First-principles data

gaseous WPhF5; PBE0-D3(BJ); d_W-C (central atom-ligand bond): 2.102 Å; d_min(W-F), central atom to ligand: 1.838 Å; largest W-F separation between central W and a ligand F: 1.875 Å; IAO atomic charge at the W center: 2.33 e; net atomic charge of the central tungsten atom by Bader partitioning: 3.32 e
gaseous W(tBu)F5, name: (tert-butyl)pentafluorotungsten; ωB97X-D3(BJ); W–C distance (center to ligand): 2.151 Å; shortest central atom–ligand distance d(W–F): 1.855 Å; maximum centre-to-ligand W–F distance: 1.861 Å; smallest C–W–F bond angle: 80 deg; largest ∠C–W–F: 148 deg; smallest F–W–F bond angle: 80 deg
gaseous W(CO)3, name: tricarbonyltungsten; ωB97X-D3(BJ); W–C distance (center to ligand): 1.914 Å; carbon–tungsten–carbon angle: 86 deg
gaseous WMe4⁺, doublet, cation of: tetramethyltungsten; ωB97X-D3(BJ); W–C distance (center to ligand): 2.042 Å; smallest C–W–C bond angle: 107 deg; widest C–W–C angle: 111 deg